Crystal, Case, Method, Remark, "Log10 of the rate of crossing the barrier in s⁻¹ (from the gas at 1 Torr, per free site, 25 °C)", "Log10 of the rate of crossing the barrier in s⁻¹ (from the gas at 1 Torr, per free site, 250 °C)", "Log10 of the rate of crossing the barrier in s⁻¹ (from the gas at 1 Torr, per free site, 600 °C)", "Log10 of the rate constant of crossing the barrier in s⁻¹ (from the adsorbed state, 25 °C)", "Log10 of the rate constant of crossing the barrier in s⁻¹ (from the adsorbed state, 250 °C)", "Log10 of the rate constant of crossing the barrier in s⁻¹ (from the adsorbed state, 600 °C)"
(101)-oriented SiO2 in the alpha-cristobalite phase with 4.9 surface Cl atoms per nm², "etch step (*O)3SiCl + Cl2(g) → (*O)2SiCl2 + *OCl (Cl2 breaking the Si-O back bond), 1.63 nm² slab model", transition-state theory on HSE06-D3(BJ)//r2SCAN+rVV10, r2SCAN+rVV10 missed its lab check on barriers; a lower path may exist, -49.6, -27.6, -15.7, -44.1, -20.4, -7.8